Simulation summary

Crystal  Symmetry  System  Theory  Remark  Result
SnGe3CSi7  Cm  -  PET-OMat-S (machine-learned potential)  -  Voigt–Reuss–Hill shear modulus 45.54 GPa; Young's modulus (Voigt–Reuss–Hill average) 114.2 GPa; highest zone-center phonon frequency of the computed cell 660.5 cm-1; energy relative to the composition-weighted average of SnGe4Si7 and SnC4Si7 in their Cm forms 84.13 meV/atom; polycrystalline Poisson's ratio ν (Hill average) 0.255; empirically predicted hardness H_V 6.876 GPa
CaMg2Cu2  I4/mmm  -  HSE12s  -  D(E) averaged from about 0.4 eV below to about 0.4 eV above E_F 0.396 states/eV per atom
MgAg2GeO4 (1 0 0)  I-4  t_film = 5.0 Å  PBEsol  -  E_vac − E_CBM 4.5 eV
FePdP (1 0 0)  P4/nmm  t_film = 10.8 Å  LDA  doubtful  work function Φ 5.1 eV
In3GaAl3N7  R3m  -  LDA  -  computed widest band gap in the vicinity of the Fermi level 0.605 eV; computed E_LUMO − E_HOMO 0.605 eV
HfTiNi2  P21/m  (100) surface, 14.2 Å film  HSE06  -  work function Φ 4.1 eV
NpAl2  Fd-3m  neutral Np antisite on the Al site, 24-atom supercell  LDA  -  D(E) averaged from about 0.4 eV below to about 0.4 eV above E_F 1.826 states/eV per atom; spin polarization near E_F 28.38 %; total magnetic moment per cell 18.1 μ_B; largest single-site spin moment (m_max) 3.429 μ_B
Au4FBr3  Cmm2  neutral vacant F site, 32-atom supercell, elemental reference states  r²SCAN+D4+SOC  doubtful: it includes the strain energy of another functional's geometry  defect formation enthalpy ΔH_f 2.9 eV